| crystal | space group | functional | result | measured |
|---|---|---|---|---|
| In2GaAlS6 | R3 | PBEsol | direction-averaged hole mass mh (harmonic mean) 0.631 m_0 | - |
| Fe3Sn | Pm-3m, No. 221 | PBE | elastic stiffness constant C12 103.0 GPa; elastic stiffness constant C44 89.61 GPa; highest spin magnetic moment among all atomic sites 2.388 μB; ν (Hill average) 0.294; longitudinal wave velocity of the polycrystalline aggregate 4.867 km/s; polycrystalline shear wave velocity 2.627 km/s | Fe3Sn (D0_19, P63/mmc): ordered moment 2.27 μB (for Fe, 77 K) |